| Compound | System | Method | Remark | Result |
|---|---|---|---|---|
| the reaction CH2CHCH* → C2H2* + CH2* on Al-terminated Ni2Al3(10-11) | - | harmonic transition-state theory on RPBE//rev-vdW-DF2 | - | log10 k_fwd (s⁻¹) at 200 °C 0.1; log10 k_fwd (s⁻¹) at 300 °C 2.4; log10 k_fwd (s⁻¹) at 400 °C 4.0; base-10 logarithm of the per-site reverse rate constant in s⁻¹ at 300 °C and unit coverages -0.7 |
| reaction ZrBr4* + Al* → ZrBr3* + AlBr* on Al-terminated D023-ZrAl3(110) | - | harmonic transition-state theory on RPBE//rev-vdW-DF2 | the saddle is only one stage's, and another may be higher; the barrier may be too low, as DFT didn't follow the whole path; DFT didn't follow the whole path | log10 of the forward rate constant in site⁻¹ s⁻¹ at 200 °C and unit coverages 3.8; log10 of the forward rate constant in site⁻¹ s⁻¹ at 300 °C and unit coverages 5.4; log10 of the forward rate constant in site⁻¹ s⁻¹ at 400 °C and unit coverages 6.5; base-10 logarithm of the per-site reverse rate constant in s⁻¹ at 300 °C and unit coverages 8.9 |
| Co(CH2CHCH2)(CO)3(ads) → Co(CH2CHCH)(CO)3(ads) + H(ads) on Si-terminated CoSi2(111), CH3-precovered at 5.4 nm⁻² | slab area 1.49 × 10⁻¹⁴ cm² per cell | harmonic transition-state theory on optB88-vdW//rev-vdW-DF2 | the same calculation in rev-vdW-DF2 missed its lab check on clean surfaces' barriers; the surface itself rearranges; may be too fast, as any rise to the separated fragments isn't counted | log10 k_fwd (s⁻¹) at 200 °C -1.0; log10 k_fwd (s⁻¹) at 300 °C 1.5; log10 k_fwd (s⁻¹) at 400 °C 3.2 |
| the reaction PF* → F* + P* on Al-terminated NiAl(100) | - | harmonic transition-state theory on RPBE//rev-vdW-DF2 | no saddle, as the path falls straight to the products | log10 k_fwd (s⁻¹) at 200 °C 9.1; log10 k_fwd (s⁻¹) at 300 °C 9.7; log10 k_fwd (s⁻¹) at 400 °C 10.1; base-10 logarithm of the per-site reverse rate constant in s⁻¹ at 300 °C and unit coverages -6.7 |
| reaction Ir(EtCp)(cod)* + O* → Ir(cyclo[CCH2CH2CHCHCH2CH2CH])(EtCp)* + OH* on Ir(111) precovered with 5.0 O per nm² | 1.61 nm² cell, cod: 1,5-cyclooctadiene | harmonic transition-state theory on r2SCAN+rVV10//rev-vdW-DF2 | the same calculation in rev-vdW-DF2 missed its lab check on clean surfaces' barriers; a lower path, on which other bonds change too, may exist; only an estimate, as no saddle converged; may be too fast, as any rise to the separated fragments isn't counted | log10 of the forward rate constant in site⁻¹ s⁻¹ at 200 °C and unit coverages 4.9; log10 of the forward rate constant in site⁻¹ s⁻¹ at 300 °C and unit coverages 6.2; log10 of the forward rate constant in site⁻¹ s⁻¹ at 400 °C and unit coverages 7.2 |
| dissociation of adsorbed CCHCHO into adsorbed CCHCO and H on Pt(111) | - | harmonic transition-state theory on RPBE//rev-vdW-DF2 | - | log10 k_fwd (s⁻¹) at 200 °C 9.4; log10 k_fwd (s⁻¹) at 300 °C 10.2; log10 k_fwd (s⁻¹) at 400 °C 10.7; base-10 logarithm of the per-site reverse rate constant in s⁻¹ at 300 °C and unit coverages 5.2 |
| reaction Ti(N(CH3)2)CpN* → Ti(N(CH3)2)(Cp)* + N* on N/Ti-terminated TiN(100) | - | harmonic transition-state theory on optB88-vdW//rev-vdW-DF2 | the same calculation in rev-vdW-DF2 missed its lab check on barriers | log10 k_fwd (s⁻¹) at 200 °C -16.4; log10 k_fwd (s⁻¹) at 300 °C -11.2; log10 k_fwd (s⁻¹) at 400 °C -7.5; base-10 logarithm of the per-site reverse rate constant in s⁻¹ at 300 °C and unit coverages 11.0 |
| surface reaction SiHCl(ads) → SiCl(ads) + H(ads) on Co/Si-terminated CoSi(100) with 13.7 Si adatoms per nm² | slab area 1.17 × 10⁻¹⁴ cm² per cell | harmonic transition-state theory on rev-vdW-DF2 | this method missed its lab check on clean surfaces' barriers; the surface itself rearranges | log10 k_fwd (s⁻¹) at 200 °C 9.3; log10 k_fwd (s⁻¹) at 300 °C 9.9; log10 k_fwd (s⁻¹) at 400 °C 10.4; base-10 logarithm of the per-site reverse rate constant in s⁻¹ at 300 °C and unit coverages 4.1 |
| elementary step MoO2Cl2* → MoO2Cl* + Cl* on O-covered Mo(110) with 10.7 preadsorbed O atoms per nm² | slab area 1.12 × 10⁻¹⁴ cm² per cell | harmonic transition-state theory on optB88-vdW//rev-vdW-DF2 | the same calculation in rev-vdW-DF2 missed its lab check on clean surfaces' barriers; the layer rearranges into a higher form than its reference, and a lower one may exist; an adsorbed state may be short-lived; it may split as it lands; the layer has a lower arrangement that the search missed; the saddle has no imaginary mode on a rigid slab; DFT didn't follow the whole path; may be too fast, as any rise to the separated fragments isn't counted | log10 k_fwd (s⁻¹) at 200 °C 11.3; log10 k_fwd (s⁻¹) at 300 °C 11.5; log10 k_fwd (s⁻¹) at 400 °C 11.6 |
| reaction Ti(CH3CH(CH2)O)* → Ti* + CH3CH(CH2)O* on Si/Ti-terminated C54-TiSi2(131) (axes a < b < c) | - | harmonic transition-state theory on r2SCAN+rVV10//rev-vdW-DF2 | the same calculation in rev-vdW-DF2 missed its lab check on barriers | log10 k_fwd (s⁻¹) at 200 °C 0.7; log10 k_fwd (s⁻¹) at 300 °C 2.7; log10 k_fwd (s⁻¹) at 400 °C 4.1; base-10 logarithm of the per-site reverse rate constant in s⁻¹ at 300 °C and unit coverages 8.3 |
| reaction of adsorbed AlH(CH3)2 with adsorbed CuCl to form adsorbed AlH(CH3)2Cl and an adsorbed copper atom on Al/Cu-terminated θ-CuAl2(101) | - | harmonic transition-state theory on optB88-vdW//rev-vdW-DF2 | the same calculation in rev-vdW-DF2 missed its lab check on barriers; further bonds break past the saddle | log10 of the forward rate constant in site⁻¹ s⁻¹ at 200 °C and unit coverages 10.8; log10 of the forward rate constant in site⁻¹ s⁻¹ at 300 °C and unit coverages 11.0; log10 of the forward rate constant in site⁻¹ s⁻¹ at 400 °C and unit coverages 11.2 |
| dissociation of adsorbed PF into adsorbed F and P on Al/Ru-terminated RuAl(110) | - | harmonic transition-state theory on optB88-vdW//rev-vdW-DF2 | the same calculation in rev-vdW-DF2 missed its lab check on barriers | log10 k_fwd (s⁻¹) at 200 °C 11.9; log10 k_fwd (s⁻¹) at 300 °C 12.0; log10 k_fwd (s⁻¹) at 400 °C 12.0; base-10 logarithm of the per-site reverse rate constant in s⁻¹ at 300 °C and unit coverages 6.5 |